First-principles data

| Crystal | Space group | Theory | Result | expt. |
|---|---|---|---|---|
| K$_4$Li$_2$CaSiAs$_4$ | I$\bar{4}$2m | r2SCAN+rVV10 | ρ 2.88 g cm⁻³; E$_{coh}$ 2.92 eV atom⁻¹ | - |
| Ti$_2$TaHg$_2$N$_2$ | P$\bar{3}$m1 | DFT-r2SCAN | ρ 11.39 g cm⁻³; decomposition energy ΔE$_d$ (compound minus competing phases) 74 meV/atom; E$_{coh}$ 5.01 eV atom⁻¹; density of states at the Fermi level 0.38 per eV per atom | - |
| Sn9Te8 | P4/m | r2SCAN+rVV10 | ρ 6.12 g cm⁻³; decomposition energy ΔE$_d$ (compound minus competing phases) 126 meV/atom; E$_{coh}$ 3.15 eV atom⁻¹; density of states at the Fermi level 0.15 per eV per atom | - |
| niobium digermanide | Pnma | DFT-r2SCAN | ρ 7.75 g cm⁻³; E$_{coh}$ 4.98 eV atom⁻¹; density of states at the Fermi level 0.509 per eV per atom | NbGe2 (CrSi2 type, P6222): density = 8.2 g/cm³ (x-ray density) |
| Ac2Pd5Au | P4/mmm | DFT-r2SCAN | ρ 12.18 g cm⁻³; decomposition energy ΔE$_d$ (compound minus competing phases) 73 meV/atom; E$_{coh}$ 4.60 eV atom⁻¹; density of states at the Fermi level 0.14 per eV per atom | - |
| Ni$_2$Pd$_4$AgAu$_3$ | C2/m | DFT-r2SCAN | ρ 13.59 g cm⁻³; decomposition energy ΔE$_d$ (compound minus competing phases) 34 meV/atom; E$_{coh}$ 3.94 eV atom⁻¹; density of states at the Fermi level 0.45 per eV per atom | - |
| Pd3Pt3GeSb2 | P-62m | DFT-r2SCAN | ρ 13.19 g cm⁻³; E$_{coh}$ 4.65 eV atom⁻¹; density of states at the Fermi level 0.493 per eV per atom | - |
| aluminium oxide | P6$_3$/mmc | DFT-r2SCAN | ρ 3.75 g cm⁻³; decomposition energy ΔE$_d$ (compound minus competing phases) 102 meV/atom; E$_{coh}$ 6.35 eV atom⁻¹ | density = 3.35 g/cm³ (χ); Al2O3 (corundum, R-3c): cohesive energy = 731 kcal/mol |
| Li2Mg3Al2Te2Se5 | P-3m1 | r2SCAN+rVV10 | ρ 3.96 g cm⁻³; decomposition energy ΔE$_d$ (compound minus competing phases) 82 meV/atom; E$_{coh}$ 3.62 eV atom⁻¹ | - |
| CdZnP4 | Pc | DFT-r2SCAN | ρ 3.90 g cm⁻³; decomposition energy ΔE$_d$ (compound minus competing phases) 18 meV/atom; E$_{coh}$ 2.93 eV atom⁻¹ | - |
| WO3 | Cc | DFT-r2SCAN | ρ 5.70 g cm⁻³; decomposition energy ΔE$_d$ (compound minus competing phases) 25 meV/atom; E$_{coh}$ 6.41 eV atom⁻¹ | WO3 (P21/c): density = 7.16 g/cm³ (crystalline, approximate), cohesive energy = 2439.8 kJ/mol (enthalpy of atomisation at 298.15 K) |
| Nd(HF)(BF$_4$)$_2$F | P2$_1$/m | DFT-r2SCAN | ρ 3.52 g cm⁻³; decomposition energy ΔE$_d$ (compound minus competing phases) -9 meV/atom | - |
| 1T-GeS2 | P-3m1 | r2SCAN+D4 | ρ 3.80 g cm⁻³; decomposition energy ΔE$_d$ (compound minus competing phases) 123 meV/atom | GeS2 (orthorhombic, Fdd2): density = 3.01 g/cm³ |
| Sn3GeSe4 | Pmc21 | r2SCAN+rVV10 | ρ 5.86 g cm⁻³; decomposition energy ΔE$_d$ (compound minus competing phases) 14 meV/atom | - |
| AgIn$_3$TeSe$_4$ | P1 | r2SCAN+rVV10 | ρ 5.66 g cm⁻³; decomposition energy ΔE$_d$ (compound minus competing phases) 11 meV/atom; E$_{coh}$ 3.26 eV atom⁻¹ | - |
| low quartz (silicon dioxide) | - | DFT-r2SCAN | ρ 2.63 g cm⁻³; decomposition energy ΔE$_d$ (compound minus competing phases) -390 meV/atom; E$_{coh}$ 6.47 eV atom⁻¹ | density = 2.65 g/cm³ (α-quartz (low quartz)), cohesive energy = 6.41 eV per atom (α-quartz) |